Computed values

We ran LDA on Rb2TlKH4 in Cmmm (remark: without LO-TO splitting) and found that its top optical phonon is 849 cm-1.
We ran HSE06 on CeFeGe3 in I4mm (at 7.5 GPa) (remark: without LO-TO splitting) and found that its top optical phonon is 369 cm-1.
We ran r2SCAN on LaZrBiO6 in P312 (remark: without LO-TO splitting) and found that its top optical phonon is 625 cm-1.
When SrAl2O4 in Pnma is calculated with rigid-ion Morse (force field) (remark: without LO-TO splitting), the top optical phonon is 841 cm-1.